{"compound": "P6₃mc phase of ZnO with 1.39% of its zinc atoms replaced by niobium (5.9×10²⁰ cm⁻³)", "system": "periodic array of neutral dopants, at the undoped r2SCAN lattice, site symmetry m, no spin-orbit coupling", "method": "LAK on r2SCAN geometries", "remark": "the same calculation in HSE06 missed its lab check; another form is close in energy, and other methods may prefer it", "m_opt,∥c (undoped host, RBA, matched electron concentration) [mₑ]": 0.458, "m*_opt ⊥ c (undoped host, rigid bands, same n) [mₑ]": 0.475}
{"compound": "amorphous In-Ga-Zn-O (In:Ga:Zn = 3:1:1)", "system": "O atom (neighbours Zn at 1.84 Å (which has 4 O), In at 2.01 Å (5 O), In at 2.06 Å (5 O); 2.86 Å from the defect) at an O vacancy holding one H (charge +1; as H on metal; the missing O was bonded to 2 In, 1 Ga and 1 Zn; nearest metals Ga at 1.8 Å, Zn at 2.3 Å, In at 2.6 Å, In at 2.9 Å and In at 3.1 Å)", "method": "HSE06 ΔSCF on r2SCAN geometries", "remark": "not checked against measurements; a learned potential made the glass; without the cell's charged background, about 0.2 eV higher per unit of positive charge", "oxygen 1s core-level binding energy minus its mean value in the film without defects [eV]": -0.12}
{"compound": "CCHCH2CHCCH2CH2CO on Pt(111)", "method": "optB88-vdW//rev-vdW-DF2", "remark": "the same calculation in rev-vdW-DF2 missed its lab check", "E_f [CH4(g)/H2O(g)/H2(g) reference] [eV]": 7.05}
{"compound": "fluorinated wurtzite ZnO(10-10) with 11.9 F per nm²", "system": "C atom (in C5HF6O2; bonded to H and 2 C) of reacted hexafluoroacetylacetone (enol) (split into C5HF6O2 (on Zn) and H (on O)), coverage 0.75 per nm²", "method": "HSE06 ΔSCF on r2SCAN+rVV10 geometries", "remark": "not checked against measurements; the surface is metastable, as it has a lower form; other products may be lower", "C 1s binding energy shift vs. C bound to H and 2 C in gaseous hexafluoroacetylacetone [eV]": -0.56}
{"compound": "baddeleyite-type hafnium oxide", "system": "Nb(Hf)-Si(Hf) pair, net spin 1 μB at charge 0 and 2 μB at charge -1, in a metastable form at charge -1", "method": "DD-r2SCAN", "remark": "the host also self-traps holes; such values missed their lab check", "vertical optical emission energy, defect to valence band, charge -1 before capture [eV]": 4.41, "vertical hole photoionization energy of the defect in charge state 0 [eV]": 6.29}
{"compound": "V2N (divanadium nitride)", "space_group": "P-31m, trigonal", "system": "Na(V)", "method": "DFT-r2SCAN", "remark": "not checked against measurements", "dissolution energy of Na with elemental bulk Na and V as reference states [eV]": 3.42}
{"compound": "SiO2 layer on Si0.75Ge0.25(001) strained to match silicon in-plane", "system": "Si dangling bond (backed by two Si and one Ge, a centre of the Pb family) with added S near the interface, 0.9 Å into the Si0.75Ge0.25 from interface 1", "method": "DFT-HSE06", "remark": "one site in one model; a lower structure may be missing; the passivant also bonds to other atoms; the defect moves or rebonds away from this site; this method missed its lab check", "+1/0 trap level above the Si0.75Ge0.25 valence band edge [eV]": 0.15}
{"compound": "one adsorbed Re atom on the bare (110) surface of RuAl", "method": "rev-vdW-DF2", "remark": "the same calculation in r2SCAN+rVV10 missed its lab check on barriers", "minimum activation energy for surface diffusion by hopping [eV]": 1.462}
{"compound": "β-Si3N4(0001) slab capped with 6.0 NH2/nm² and 6.0 NH/nm²", "system": "etch step (*N)2(*NH)SiCl + HF(g) → (*N)2(*NH)SiF + HCl(g) (HF replacing Cl), 1.50 nm² cell", "method": "HSE06-D3(BJ)//r2SCAN+rVV10 with a CCSD(T) cluster correction", "remark": "r2SCAN+rVV10 missed its lab check on barriers", "activation barrier relative to the adsorbed reactants [eV]": 2.08}
{"compound": "reaction Hf(NH2)CpCl3* → Hf(HCl)Cp(NH)Cl2* on Hf/N-terminated HfN(100)", "method": "harmonic transition-state theory on optB88-vdW//rev-vdW-DF2", "remark": "the same calculation in rev-vdW-DF2 missed its lab check on barriers; the path's real top is probably higher; probably too high; only an estimate, as no saddle converged", "log10(kf/s⁻¹) at 200 °C": -11.6, "log10(kf/s⁻¹) at 300 °C": -7.0, "log10(kf/s⁻¹) at 400 °C": -3.8}
{"compound": "GaN(10-10) (clean surface)", "system": "Cl atom (bonded to Zr, and to Ga of the surface; one of 4 alike) of intact adsorbed ZrCl4, coverage 1.01 per nm²", "method": "r2SCAN+rVV10", "bonded Cl–Zr distance [angstrom]": 2.62, "distance from adsorbate Cl to the bonded surface Ga atom [angstrom]": 2.42, "height above the topmost non-hydrogen atom of the adsorbate-free surface [angstrom]": 2.1}
{"compound": "α-cristobalite SiO2(101) with 4.9 single silanols per nm²", "system": "band of the Si-O stretch of OH bonded to Si (mixed with the motion of the slab's own bonds; 2 modes per cell) at the reacting site after the step O-H* + Si(nPr)Cl3 → O-SiCl3* + C3H8, 1.6 nm² cell", "method": "r2SCAN+rVV10", "remark": "not checked against measurements; the product may have lower forms", "integrated IR absorption intensity per cell, polarised along the surface normal [km/mol]": 43}